First-principles data

[r2SCAN+rVV10] C24H16O4 (C2): electron band mass = 5.80 m_0
[r2SCAN+rVV10] TcPbTl2Br8 (P2/m): electron band mass = 7.20 m_0
[r²SCAN] Ag2MnSnS4 (Pmn21): electron band mass = 0.27 m_0
[r²SCAN] Al4GeS7 (Pmn2_1): electron band mass = 0.93 m_0
[r²SCAN] BaSbF7 (P2_1/c): electron band mass = 0.91 m_0
[r²SCAN] TcCsF8 (P4/nmm): electron band mass = 12.00 m_0
[r²SCAN] CuPbRb2F6 (I4/m): electron band mass = 10.00 m_0
[r2SCAN+rVV10] C14H14Zr (Cc): electron band mass = 2.80 m_0